Simulation summary

According to r2SCAN meta-GGA, Pt4CoFe3(110) (space group P4/mmm, no. 123) (film 9.5 angstroms in thickness) has a work function of 4.90 eV.
At the HSE06 hybrid DFT level, Nb8Ta3(001) (space group C2/m, no. 12) (film 18.6 angstroms in thickness) shows a work function of 3.75 eV.
At the HSE06 hybrid DFT level, Zn substituting for Ga in a sheet of RhGaSe3 (1 in 4) (remark: doubtful) shows a work function of 6.02 eV.
According to HSE06 hybrid DFT, the (110) surface of TaFe4Al3 (space group P4/mmm) (4.1 Å film) has a work function of 4.44 eV.
At the DFT (PBEsol) level, SnInAu2(11-20) (space group R3m, no. 160) (film 4.0 angstroms in thickness) shows a work function of 4.34 eV.
At the DFT-LDA level, AlIrRuTi(110) (space group F-43m, no. 216) (film 12.8 angstroms in thickness) shows a work function of 4.80 eV.
At the r²SCAN+rVV10 level, Cr2ReO6(100) (space group P4_2/mnm, no. 136) (film 9.0 angstroms in thickness) shows a work function of 5.78 eV.
At the DFT-LDA level, La2Sb(110) (space group Pnma, no. 62) (film 8.1 angstroms in thickness) shows a work function of 3.22 eV.
At the DFT (PBEsol) level, the (11-20) surface of CoNi2InSb (space group P-6m2) (6.2 Å film) shows a work function of 4.56 eV.
At the TPSS level, the (0001) surface of MoGe2 (space group P6222) (9.0 Å film) shows a work function of 4.20 eV.
According to r²SCAN+rVV10, an atomically thin sheet of MnGeTe3 (space group R-3, no. 148) (2 layers thick) has a work function of 5.12 eV.
At the r2SCAN meta-GGA level, Ga2Ti3Hf(110) (space group Pmc2_1, no. 26) (film 9.5 angstroms in thickness) shows a work function of 3.36 eV.
At the DFT (PBEsol) level, a (010) film of TaPt2Si3 (about 9 Å thick (on the ordered crystal's own axes)) shows a work function of 4.12 eV.
According to MS0, a neutral selenium-on-indium antisite in a sheet of InSe2 (calculated in a cell of 24 atoms) (remark: doubtful) has a work function of 5.79 eV.
At the DFT (PBEsol) level, Rh4Ru(10-11) (space group R-3m, no. 166) (film 4.6 angstroms in thickness) shows a work function of 5.14 eV.
At the DFT-LDA level, an atomically thin sheet of SnTi2ZrSe8 (space group P2/m, no. 10) (1L nanosheet) (remark: doubtful) shows a work function of 5.89 eV.